Simulation summary

BLYP predicts that PdIn2 (I4/mcm) (remark: doubtful: it includes the strain energy of another functional's geometry) has an energy of formation of -0.27 eV/atom.
r2SCAN+rVV10 gives LuCoH3 (Cmcm) an energy of formation of -0.53 eV/atom.
HSE06 predicts that Ag3AuIn8 (Ibam) has an energy of formation of -0.09 eV/atom.
r2SCAN+D4 predicts that La2PTe (Pmmn) (remark: doubtful: it includes the strain energy of another functional's geometry) has an energy of formation of -1.90 eV/atom.
PBEsol gives ordered Ba0.5Sr3.5PdAu3 (Fmm2) an energy of formation of -0.68 eV/atom.
PET-OMat-S (machine-learned potential) predicts that Co8Pt (I4/mmm) has an energy of formation of -0.01 eV/atom.
N12 predicts that PbZrO3 (Pbam) (remark: doubtful: it includes the strain energy of another functional's geometry) has an energy of formation of -2.48 eV/atom.
PBEsol gives Fe7Si (I4/mmm) an energy of formation of -0.18 eV/atom.
SOGGA gives CaPt2 (P6_3/mmc) (remark: doubtful: it includes the strain energy of another functional's geometry) an energy of formation of -0.79 eV/atom.
WC gives MgCd2STe2 (P3m1) (remark: doubtful: it includes the strain energy of another functional's geometry) an energy of formation of -0.57 eV/atom.
SCAN predicts that Nb2IrAl3 (P6_3/mmc) (remark: doubtful: it includes the strain energy of another functional's geometry) has an energy of formation of -0.77 eV/atom.
r2SCAN+rVV10 gives Mn16SiGe (C2/m) (remark: doubtful: a missing or small moment may come from starting with too little spin, or none) an energy of formation of 0.30 eV/atom.
HSE06 predicts that KCl2 (C2/m) has an energy of formation of -1.38 eV/atom.
PBEsol gives ordered Mn3Al0.25Ga0.75 (Im-3m) an energy of formation of 0.01 eV/atom.
SevenNet-l3i5 (machine-learned potential) gives Al2Ti2GeO9 (C2/m) an energy of formation of -2.53 eV/atom.
MACE-MPA-0 (machine-learned potential) gives Ti6In2O (P-3m1) an energy of formation of -0.77 eV/atom.